Computed values

At the hybrid DFT (HSE06) level, tetragonal ordered Cs<sub>0.5</sub>Rb<sub>1.5</sub>S (space group #115) shows a computed band gap of 2.80 eV.
According to hybrid DFT (HSE06), stannite CZGS (-1.5% biaxial strain in the (001) plane) has a computed band gap of 1.77 eV. Experimentally, unstrained Cu2ZnGeS4 (stannite, I-42m) has a band gap of 2.25 eV (300 K, direct).
According to PBEsol+SOC, monoclinic Ba<sub>2</sub>YZrO<sub>6</sub> (space group #12) has a computed band gap of 0.00 eV.
At the WC level, rhombohedral dihafnium nitride (space group #166) shows a computed band gap of 0.00 eV.
At the AM05 level, α-SnS (space group Pnma) shows a computed band gap of 0.92 eV. Measurements on SnS (Pnma) find a band gap of 1.08 eV (orthorhombic).
According to DFT (r2SCAN), tetragonal ordered KLiSe<sub>0.25</sub>S<sub>0.25</sub>Te<sub>0.5</sub> (space group #107) has a computed band gap of 3.02 eV.
According to hybrid DFT (HSE06), tetragonal Sr<sub>2</sub>MnSnO<sub>6</sub> (space group #87) has a computed band gap of 2.07 eV.
According to DFT (PBEsol), orthorhombic Sc<sub>4</sub>FeRu<sub>3</sub>In<sub>4</sub> (space group #44) (remark: doubtful: the gap is so narrow that the bands may be crossed or inverted) has a computed band gap of 0.05 eV.
According to DFT (r2SCAN), isoferroplatinum (FePt<sub>3</sub>) (+1.6% biaxial strain in the (001) plane) (remark: not the ground state) has a computed band gap of 0.00 eV.
At the hybrid DFT (HSE06) level, orthorhombic RbAgH<sub>2</sub>I<sub>4</sub> (space group #23) shows a computed band gap of 4.01 eV.
At the hybrid DFT (HSE06) level, CuNb2Sb3 (space group P-4m2) shows a computed band gap of 0.00 eV.
According to hybrid DFT (HSE06), tetragonal indium(III) antimonide (space group #136) has a computed band gap of 0.32 eV. When InSb (zincblende, F-43m) is measured, the band gap is 0.17 eV (300 K).
At the DD-RSH-CAM level, monoclinic ordered MgSiP<sub>0.5</sub>Sb<sub>0.5</sub>As (space group #5) (-1.5% biaxial strain in the (001) plane) shows a computed band gap of 1.54 eV.
According to DFT (PBEsol), orthorhombic Rb<sub>2</sub>AsPSe<sub>6</sub> (space group #44) has a computed band gap of 0.00 eV.
At the HISS level, NaAgFeBr4 (space group P2/m) shows a computed band gap of 4.41 eV.
According to DFT (LDA), SnPbS2 (space group Pm) has a computed band gap of 0.40 eV. As measured, SnPbS2 (Pnma) has an optical gap of 1.05 eV.
According to r2SCAN+SOC, monoclinic ordered Sc<sub>2</sub>Hf<sub>0.5</sub>Ti<sub>0.5</sub>Ir<sub>3</sub> (space group #12) (+1% biaxial strain in the (100) plane, other dimensions held) has a computed band gap of 0.00 eV.
At the r2SCAN+SOC level, trigonal Sn<sub>6</sub>STe<sub>5</sub> (space group #164) (-3% biaxial strain in the (10-10) plane) shows a computed band gap of 0.00 eV.
According to MS-PBEl, Nb2CoSi2 (space group Immm) has a computed band gap of 0.00 eV.
At the DFT (LDA) level, tetragonal Ag<sub>3</sub>NiAl<sub>4</sub> (space group #123) shows a computed band gap of 0.00 eV.
According to HSE12s, Cu3Si (space group P63/mmc) has a computed band gap of 0.00 eV.
According to hybrid DFT (HSE06), Ca3MoO6 (space group C2/m) has a computed band gap of 3.79 eV.
At the WC level, RbNaMg2Sb2 (space group P4mm) shows a computed band gap of 0.90 eV.
According to DFT (LDA), Sr2CuZnN (space group P4/mmm) has a computed band gap of 0.00 eV.